First-principles data

Crystal, Symmetry, Case, Functional, Remark, Result, experiment
Sc₄As₂O, "I4/mmm, #139", -, r²SCAN+rVV10, -, crystal elongation from the Wulff construction 1.18; flatness of the equilibrium crystal shape 1; area-averaged γ of the equilibrium crystal shape (ECS) 1.15 J/m²; formation energy of a 5 nm nanoparticle -1.611 eV/atom; equilibrium morphology sphericity 0.97; {001} Wulff area fraction 12.8 %, -
Zr3WN6, Cmc21, -, r2SCAN meta-GGA, -, ΔH_f -1.42 eV/atom, -
Hf₃P, "I4̄, #82", -, r2SCAN meta-GGA, -, ΔH_f -0.85 eV/atom, -
Ti₂VIn, "P4/mmm, #123", -, r²SCAN+rVV10, -, mass per unit volume 6.31 g/cm3; formation energy ΔE_cp relative to the most competing phases -24 meV per atom; atomisation energy per atom 4.55 eV/atom; D(E_F) 0.68 per eV per atom, -
Ti₂SnC MAX phase, "P6₃/mmc, #194", (101̄1) surface, r2SCAN meta-GGA, -, specific surface energy 1.76 J/m², -
ScRh₂Tl, "Fm3̄m, #225", (100) surface, r2SCAN meta-GGA, -, specific surface energy 1.71 J/m², -
CaZn₁₁, "I4₁/amd, #141", (112) surface, r2SCAN meta-GGA, -, specific surface energy 1.18 J/m², -
Sc₈Si₇O₂₄(AsO₄), "Cm, #8", -, r²SCAN0, the magnetic order is undecided, net magnetic moment μ 0.02 μB/atom, -
Na₃Sr₄Al₅, "P6₃/mmc, #194", -, r²SCAN+rVV10, -, mass per unit volume 2.69 g/cm3; formation energy ΔE_cp relative to the most competing phases 83 meV per atom; atomisation energy per atom 2.62 eV/atom; D(E_F) 0.49 per eV per atom, -
Ca₃TeO₆, "R3̄, #148", -, HSE06 hybrid DFT, -, computed direct band gap 5.33 eV; mass per unit volume 4.06 g/cm3; formation energy ΔE_cp relative to the most competing phases -87 meV per atom, -
Ba₅Si₂N₆, "P2₁2₁2₁, #19", potassium-on-barium substitution, "r²SCAN, against HSE06's band edges", -, deepest defect level measured from the nearest band edge 0.53 eV; depth of the impurity acceptor level above the top of the valence band 0.53 eV, -
HfTi3N, Pmn21, -, r2SCAN meta-GGA, -, bulk elastic modulus 143 GPa, -
Hf₃CN₂, "Immm, #71", (010) surface, r2SCAN meta-GGA, -, r2SCAN molecular adsorption energy of H₂ -0.13 eV, -
β-Ca₃Al₂N₄, -, -, r2SCAN meta-GGA, -, mass per unit volume 3.21 g/cm3; formation energy ΔE_cp relative to the most competing phases -10 meV per atom; atomisation energy per atom 4.96 eV/atom, "Ca3Al2N4 (monoclinic, second polymorph): density 3.166 g/cm³ (single crystal, calculated from X-ray cell)"
NbPd₆Ag, "Cmmm, #65", -, RPBE, −0.46 eV on another face, energy of hydrogen adsorption with the revised Perdew–Burke–Ernzerhof (RPBE) functional -0.20 eV, -
Ag2In2SiS6, Cc, -, r2SCAN meta-GGA, -, ionisation energy of a hydrogen-like donor 38.6 meV; effective donor Bohr radius a_D 19.1 Å; static dielectric constant for point-charge screening 9.9, -
NiAsO₃, "P1, #1", -, r²SCAN+U, -, mass per unit volume 5.02 g/cm3; formation energy ΔE_cp relative to the most competing phases 55 meV per atom, -
CaNb₄O₁₁, "P6₃22, #182", -, HSE06 hybrid DFT, -, computed E_g 4.24 eV, -
Ca₂GeO₄, "Pbam, #55", -, r²SCAN+rVV10, -, ΔH_f -2.75 eV/atom, -
Ta₂Pd₃Se₈, "Pbam, #55", -, HSE06 hybrid DFT, -, computed direct band gap 1.30 eV; computed band-gap energy (incl. SOC) 1.23 eV, -
Cd₃TeO₆, "P2₁/c, #14", neutral cadmium vacancy, r2SCAN meta-GGA, -, change in net magnetic moment per vacancy 1.95 Bohr magnetons, -
NaGeSbTe₃, "P3m1, #156", -, r2SCAN meta-GGA, -, mass per unit volume 5.49 g/cm3; formation energy ΔE_cp relative to the most competing phases 34 meV per atom; atomisation energy per atom 2.74 eV/atom, "Ge0.5Na0.5Sb0.5Te1.5 (alloy, cubic, Fm-3m): density 5.64 g/cm³ (calculated from lattice parameters; quenched, metastable)"
Cd5SeS4, Cmc21, (110) surface, r²SCAN+rVV10, -, specific surface energy 0.53 J/m², -
CaInBr3, Cmcm, -, HSE06 hybrid DFT, -, computed direct band gap 4.03 eV, -
NaGaP, C2/m, -, r2SCAN meta-GGA, -, high-frequency dielectric constant ε_∞ (r2SCAN) 8.54, -
ordered Ge₀.₅Si₀.₅S₂, "I4̄, #82", zinc interstitial, r2SCAN meta-GGA, -, voltage for inserting one zinc atom -0.45 V; excess volume of the cell with one added Zn atom over the pristine cell 27.0 Å3; Zn-induced change in net cell magnetic moment (one atom added) 0.00 Bohr magnetons, -
Ti₃AlN, "P4/mbm, #127", -, r2SCAN meta-GGA, -, ΔH_f -1.05 eV/atom, -
NdIn₃Al₈Sb₁₂, "P1, #1", no spin, HSEsol, -, volume 30.3 A^3/atom, -
Rb2LiPO4, Cmc21, -, G0W0 with the Bethe-Salpeter equation (from r²SCAN), -, computed optical gap E_opt from G_0W_0 plus the Bethe-Salpeter equation 7.21 eV; energy of the lowest-lying direct excitonic state at the G₀W₀+BSE level 7.24 eV; computed exciton binding energy included in the optical gap 0.97 eV, -
ordered Ba₀.₈Sr₀.₂SnO₃, "P4/mmm, #123", -, r2SCAN meta-GGA, -, computed E_g 1.58 eV, -
Cu32MgCd15O64, I-4, -, r²SCAN+U, -, net magnetic moment μ 0.00 μB/atom, -
ordered GeSe₀.₈₇₅S₀.₁₂₅, "P1̄, #2", hydrogen interstitial, the study of a defect in DD-RSH-CAM (with r²SCAN+rVV10's lattice and size correction), -, "defect acceptor ionization energy E_A − E_V from DD-RSH-CAM 0.84 eV; distance of the deepest charge transition level from the closer band edge, calculated with DD-RSH-CAM 0.57 eV; DD-RSH-CAM donor level of H_i below the conduction band minimum 0.57 eV; DD-RSH-CAM defect formation energy of the +1 hydrogen interstitial at the valence band edge (relative to gaseous H₂) 0.73 eV", -